Calculated properties

When the (100) surface of rutile VO2 (space group P42/mnm) (4.6 Å film) is calculated with PBEsol, the electronic DOS in a window of about ±0.2 eV centered on the Fermi energy is 0.417 states/eV per atom, the spin polarization near the Fermi level is 98.57 % and the highest spin magnetic moment among all atomic sites is 1.006 μB. We ran PET-OMat-S (machine-learned potential) on the (11-20) surface of Ni3Ge2 (space group P-6m2) (3.9 Å film) and found that its E_surf is 1.16 J m⁻². We ran PET-OMat-S (machine-learned potential) on the (111) L12 Zn3Mn surface (space group #221) (t_film = 8.8 Å) (remark: not the ground state) and found that its E_surf is 1.08 J m⁻². We ran LDA on the (100) LaSbTe surface (space group #129) (t_film = 8.8 Å) and found that its ionization energy is 4.68 eV. When Te on the I site in K3ClI2 (space group #164) (substitution level 1/8) is calculated with PBEsol, the total spin magnetic moment of the cell is 1 μB and the highest spin magnetic moment among all atomic sites is 0.609 μB. We ran PBE on BiAgK2 (space group #63) (remark: doubtful) and found that its static ε_r is 14.3. When the (001) tetragonal γ-lithium metaaluminate surface (t_film = 6.3 Å) is calculated with LAK, the theoretical band-gap energy is 4.36 eV. We ran PBEsol on IrMn3 (space group #194) and found that its electronic DOS in a window of about ±0.2 eV centered on the Fermi energy is 1.058 states/eV per atom. When ordered CdAl1.5Ga0.5S4 (space group #5) is calculated with r2SCAN, the formation energy is -1.09 eV per atom. We ran PW91 on Hf4C3N (space group #221) and found that its electronic DOS in a window of about ±0.4 eV centered on the Fermi energy is 0.174 states/eV per atom. We ran PBEsol on neutral H at an interstitial site in Al2GaIn3N6 (space group #156) (pure-element reservoirs, 36-atom supercell) and found that its energy of formation is 1.58 eV. We ran PBEsol on the (001) surface of InSb (indium(III) antimonide) (space group #205) (t_film = 7.9 Å) and found that its ionization energy is 4.46 eV. In the lab, InSb (F-43m) shows an ionisation energy of 4.8 eV (sum of gap and electron affinity).